At the HISS level, RuSnPb (Ima2) shows an incompressibility of 127 GPa.
According to MACE-MPA-0 (machine-learned potential), La<sub>4</sub>Sb<sub>3</sub>Bi (I4/mmm) has an incompressibility of 49 GPa.
At the r²SCAN level, Ga<sub>3</sub>NbZr<sub>4</sub> (I4/mcm) shows an incompressibility of 124 GPa.
At the PBEsol level, Zn<sub>3</sub>PdY<sub>3</sub>Ge<sub>2</sub> (P-62m) shows an incompressibility of 93 GPa.